First-principles data

r2SCAN molecular dynamics gives one impact of a neutral 25 eV F atom on bare m-HfO₂(1̄11) surface (perpendicular impact on a slab at 0 K, lateral offsets of 0.80 Å from O lying 1.2 Å below the uppermost host atom and 1.59 Å from Hf lying 1.2 Å below it, depth negative above that atom) (remark: one trajectory, not a mean) a projectile kinetic energy at 0.6 fs of 25.24 eV, a projectile kinetic energy at 4.5 fs of 25.42 eV, a projectile kinetic energy at 8.4 fs of 25.64 eV, a projectile kinetic energy at 12.3 fs of 25.72 eV, a projectile kinetic energy at 16.3 fs of 21.85 eV and a projectile kinetic energy at 21.2 fs of 9.74 eV.
r2SCAN molecular dynamics predicts that one impact of a neutral 5 eV F atom on non-crystalline SiO₂ having 1.4 free OH groups per nm² of surface (perpendicular impact on a slab at 0 K, lateral offsets of 0.34 Å from O lying 0.6 Å below the uppermost host atom and 1.46 Å from Si lying 1.2 Å below it, depth negative above that atom) (remark: the total energy wasn't well conserved; one trajectory, not a mean; a learned potential made the glass) has a projectile kinetic energy at 87.7 fs of 0.25 eV, a projectile kinetic energy at 120.3 fs of 0.31 eV, a projectile kinetic energy at 160.6 fs of 0.09 eV and a projectile kinetic energy at 199.6 fs of 0.42 eV.
r2SCAN molecular dynamics predicts that one impact of a neutral 5 eV F atom on initially bare Si(100), with buckled dimers (p(2×2)), after adding 13.5 F per nm² (incident along the normal, aimed at a point 0.1 Å from the highest Si atom, on a line that passes 1.30 Å from F 0.8 Å above the top and 1.50 Å from F 0.6 Å above the top, slab at 0 K, depths below the host's highest atom, negative above it) (remark: the total energy wasn't well conserved; one trajectory, not a mean) has a projectile kinetic energy at 1.2 fs of 5.34 eV, a projectile kinetic energy at 9.8 fs of 5.34 eV, a projectile kinetic energy at 18.3 fs of 4.83 eV, a projectile kinetic energy at 28.9 fs of 1.55 eV, a projectile kinetic energy at 30.4 fs of 1.29 eV and a projectile kinetic energy at 41.3 fs of 2.52 eV.
r2SCAN molecular dynamics predicts that one impact of a neutral 25 eV Ar atom on β-Si₃N₄(0001) with 6.0 NH₂ and 6.0 NH groups per nm², F-substituted at 4.0 NH₂ sites per nm² (perpendicular impact on a slab at 0 K, lateral offsets of 1.43 Å from F lying 0.2 Å below the uppermost host atom and 1.64 Å from H lying 0.8 Å below it, depth negative above that atom) (remark: one trajectory, not a mean) has a projectile kinetic energy at 41.9 fs of 1.40 eV, a projectile kinetic energy at 64.4 fs of 1.48 eV, a projectile kinetic energy at 120.1 fs of 1.04 eV, a projectile kinetic energy at 165.5 fs of 1.93 eV, a projectile kinetic energy at 202.3 fs of 2.67 eV and a projectile kinetic energy at 237 fs of 2.71 eV.
r2SCAN molecular dynamics gives one impact of a neutral 5 eV Cl atom on uncovered W(110) substrate (incident at 90° to the surface plane, undeflected path 0.87 and 0.84 Å from W atoms at the top and 2.1 Å below it, respectively, target temperature 0 K, depth increasing inward from the highest host atom) (remark: the total energy wasn't well conserved; one trajectory, not a mean) a projectile kinetic energy at 57.5 fs of 6.04 eV, a projectile kinetic energy at 68.4 fs of 6.12 eV, a projectile kinetic energy at 193.3 fs of 4.94 eV, a projectile kinetic energy at 318.4 fs of 3.16 eV, a projectile kinetic energy at 466.5 fs of 1.51 eV and a projectile kinetic energy at 699.8 fs of 0.27 eV.